Computed values

Formula & Symmetry & Functional & Result & expt. \\
\hline
cubic OZn & F$\bar{4}$3m & r²SCAN & D$_{calc}$ 5.70 g/cm3; E$_{hull}$ (compound itself excluded from the hull) 9 meV/atom; cohesive energy 3.76 eV atom⁻¹ & OZn (P63mc): density = 5.6 g/cm³ (pigment), cohesive energy = 173.8 kcal/mol, or 3.768 eV per atom \\
monoclinic Cu$_2$O$_5$Ru & P2/m & r²SCAN & D$_{calc}$ 6.26 g/cm3; E$_{hull}$ (compound itself excluded from the hull) 37 meV/atom; cohesive energy 4.36 eV atom⁻¹; total DOS at the Fermi energy 0.23 per eV per atom & - \\